Calculated properties

Q: What does r²SCAN give for In3GaAs4 (space group Amm2)?
A: The atomic volume is 28.5 A^3/atom.

Q: What does HSE give for the (112̄0) surface of mercury zinc oxide HgZnO₂ (space group R3̄m, rhombohedral) (4.8 Å thick)?
A: The calculated smallest direct gap is 2.838 eV.

Task: estimate the GGA-PBEsol result for Br_P in zincblende boron monophosphide (space group F4̄3m, cubic) (1/27 substitution).
Answer: ΔE_sub 4.93 eV

Task: estimate the HSE result for Cu4 Ge2 S1 Se1 Te4 (space group Cm, monoclinic).
Answer: calculated VBM–CBM gap 0.00 eV

Q: What does MACE-MPA-0 (machine-learned potential) give for Cu4 S7 Se1 Sn2 Zn2 (space group Cc, monoclinic) (distant pair)?
A: The pair interaction energy E_int (negative values indicate attraction) is -0.019 eV.

Task: estimate the HSE result for the magnesium copper oxide Mg₃CuO₄ (space group Pm3̄m, cubic).
Answer: electronic density of states near the Fermi level (within about 0.4 eV) 0.095 states/eV per atom

Task: estimate the HISS result for the (100) surface of FrK2NbO4 (space group I-42m) (6.5 Å film).
Answer: calculated smallest direct gap 4.999 eV

Task: estimate the GGA-PBEsol result for neutral V_Al in lanthanum titanium aluminum oxide LaTi₂AlO₆ (space group Pmc2₁, orthorhombic) (40 atoms per supercell).
Answer: electronic density of states near the Fermi level (within about 0.4 eV) 0.432 states/eV per atom

Q: What does r²SCAN give for neutral V_Yb in intermetallic Yb₂Pd₂In (space group P4/mbm, tetragonal) (40 atoms per supercell) (remark: doubtful: the average over energy may be far from the value at the Fermi level itself, and can even change the other way)?
A: The electronic density of states near the Fermi level (within about 0.4 eV) is 4.939 states/eV per atom.

Task: estimate the r2SCAN+D3(BJ) result for Ta_Zr in K2NiF4-type Ba₂ZrO₄ (1/5 substitution) (remark: doubtful).
Answer: net spin magnetic moment per cell 0.097 μB and maximum site-projected spin moment 0.022 μB

Q: What does GGA-PBEsol give for neutral V_Si (5-fold site) in CaBe2Ge2-type YIr₂Si₂ (30 atoms per supercell)?
A: The electronic density of states near the Fermi level (within about 0.4 eV) is 0.512 states/eV per atom.

Q: What does PBEsol+D3(BJ) give for the calcium zinc germanide CaZn₄Ge₃ (space group P4/mmm, tetragonal)?
A: The electronic density of states near the Fermi level (within about 0.4 eV) is 0.209 states/eV per atom.